Simulation summary

Q: What does r²SCAN+rVV10 give for tellurium-doped tetragonal-phase HfO₂ (P42/nmc), doping level 3.12% of cation sites (cell and ions relaxed to zero stress, single Hf₃₁TeO₆₄ SQS cell) (remark: the tetragonal cell is distorted, and is tetragonal only on average; the cell is held, and may deform if free; the atoms moved further after the cell was relaxed, which leaves some stress)?
A: The effective polar phonon frequency is 174 cm⁻¹.

Task: estimate the r²SCAN+rVV10 result for tetragonal (P42/nmc) Hf0.75Zr0.25O2 with La on 6.25% of the cation sites and compensating vacancies on 1.56% of the O sites (stress-free, one quasi-random Hf23Zr7La2O63 cell) (remark: the tetragonal cell is distorted, and is tetragonal only on average; the cell is held, and may deform if free; the atoms moved further after the cell was relaxed, which leaves some stress).
Answer: effective polar phonon frequency 195 cm⁻¹